| Crystal | Space group | Functional | Result |
|---|---|---|---|
| NaBaRu2O8 | C2/m | r2SCAN meta-GGA | ΔHf -1.4 eV/atom |
| K3LiOs2O9 | P63/mmc | r2SCAN meta-GGA | magnitude of ms(Os) with SOC 0.36 μB; net spin moment with SOC 1.89 μB per formula unit |